formula; space group; case; theory; hole mobility μ_h along the most favorable axis, calculated with full matrix elements [cm²/Vs]; in-plane hole mobility (ab plane of a tetragonal, trigonal or hexagonal crystal) [cm²/Vs]; mobility of holes in the c direction for tetragonal, trigonal or hexagonal symmetry [cm²/Vs]; p-type weighted mobility μ_p(m_d*/m_0)^(3/2) [cm²/Vs]; hole momentum relaxation time [fs]; magnitude of the Seebeck coefficient at a hole concentration of 10¹⁸ cm⁻³ in that model [uV/K]
ordered In0.75Al0.25P; I-42m, #121; carriers: holes; PBEsol, with HSE06's band energies; 160; 160; 140; 96; 56; 440